First-principles data

Compound	Symmetry	System	Theory	Remark	Result
α-quartz silica	No. 154	defect pair of interstitial Li and B at the Si position (Li_i–B_Si), charge +1, spin 1/2, about C1 symmetry, nucleus: Li with 4 O at 1.90 to 2.07 Å, part of the defect, 1.9 Å from the atom with the most spin	HSE06 hybrid DFT	-	contact hyperfine coupling to the lithium-7 nucleus -3.50 MHz; dipolar HFCC A_dip of ⁷Li (A∥ = A_iso + 2A_dip) 3.24 MHz; e²qQ/h for ⁷Li 0.14 MHz; Voronoi spin population of the atom 0.000 electrons; integrated p spin density inside the atomic PAW sphere -0.001 electrons
an adlayer of N(CH3)3 on Al/Cu-terminated η2-CuAl(001) (axes b < c < a)	-	1.23 nm² cell	rev-vdW-DF2	-	Φ at 0.8 adsorbates per nm² 3.18 eV; q_Bader per adsorbate (average, 0.8 nm⁻²) -0.12 e; Φ at 1.6 adsorbates per nm² 2.55 eV; q_Bader per adsorbate (average, 1.6 nm⁻²) -0.14 e; Φ at 2.4 adsorbates per nm² 2.11 eV; q_Bader per adsorbate (average, 2.4 nm⁻²) -0.16 e
β-Ga2O3	C2/m	N on O's site next to a vacancy of O, on the O site with 4 Ga neighbours at a mean 2.01 Å and the O site with 4 Ga neighbours at a mean 2.01 Å, net spin 1 μB at charge +2 and 0 μB at charge +1, in a metastable form at charge +2	r2SCAN meta-GGA	from an extrapolated curve; such barriers missed their lab check, and real ones can be far lower	Marcus barrier for conduction-band electron capture by the +2 charge state 0.49 eV
single W adatom on Cu(100) with Au in a quarter of its top layer	-	-	r2SCAN+rVV10	a lower site may have been missed; the adatom is metastable, as it's lower once it enters or rearranges the surface; the adatom is partly embedded, or the surface buckles under it; functionals disagree on its spin; the added element's arrangement is assumed	energy change upon incorporation by exchange with a surface atom -1.630 eV